Computed values

formula	symmetry	system	functional	remark	result
tetragonal ZrHf2GeO8	I-42m, no. 121	-	GGA-PBEsol	-	lowest optical phonon at the zone centre (negative if imaginary) 90.52 cm⁻¹; mean electronic relative permittivity 5.010; long-wavelength refractive index (mean over directions) 2.238; birefringence (extraordinary less ordinary index) -0.075
orthorhombic FeMnGe	Pmmn, no. 59	at 4 GPa	HSE06 hybrid DFT	-	net magnetic moment 2.29 μB per atom
cubic Cd2AgCe	Fm-3m, no. 225	-	OFR2	-	density of states within about 0.4 eV of the Fermi level 0.976 states/eV per atom; spin polarisation near the Fermi level 45.79 %; largest spin moment on one atom 0.880 μB
cubic GaIrTiBa	F-43m, no. 216	-	r2SCAN0	-	calculated band gap 1.15 eV
tetragonal Mg3Co2Mn	P4/mmm, no. 123	on the lattice of MnCo2Tl3	PBEsol+SOC	-	density of states within about 0.2 eV of the Fermi level 1.046 states/eV per atom; largest spin moment on one atom 3.998 μB; largest orbital moment on one atom, in size 0.103 μB
Li3CeSb2	P-3m1	+3.6% shear strain between [11-20] and [1-100]	HSE06 hybrid DFT	-	net magnetic moment 0.17 μB per atom
orthorhombic Ru2MnY2	Immm, no. 71	-	r2SCAN meta-GGA	-	lattice constant a 4.208 Å; lattice constant b 5.576 Å; lattice constant c 8.601 Å; density 7.157 g/cm³; mean distance to the nearest neighbour 2.717 Å
Rb2TaNbO6	Imm2	+2.25% shear strain between [010] and [100]	r2SCAN meta-GGA	-	energy relative to the unstrained cell 2.289 meV/atom; shear stress 2.398 GPa
trigonal ordered Ta0.5Nb0.5Co2	P-3m1, no. 164	-	AM05	doubtful: it includes the strain energy of another functional's geometry	formation energy -0.18 eV per atom
MnAu5	C2/m	-	r2SCAN meta-GGA	-	volume 17.2 Å³ per atom
rhombohedral MoSrF6	R-3, no. 148	-	r2SCAN meta-GGA	-	net magnetic moment 0.25 μB per atom
tetragonal ZnMgSrSi2	P42/mmc, no. 131	-	TM	-	formation energy -0.34 eV per atom